DFT results

amorphous InGaZnO$_{4}$ surface at a coverage of 6.9 OH per nm², In atom (bonded to 3 Cl, and to 2 O of the surface) of intact adsorbed InCl3, surface concentration Γ = 0.86 nm⁻² by HSE06 ΔSCF on r2SCAN+rVV10 geometries (remark: its lab check passed, but had no case like this; one small patch, and a learned potential made the glass; the surface is metastable, as it has a lower form; partly dissociated, with a bond stretched by over 18%; its calibration, in a metal, may not carry over; a bond of the surface opens) → In 3d5/2 binding energy (referenced to the vacuum level of the adsorbate-free surface, calibrated to one measured line) 450.41 eV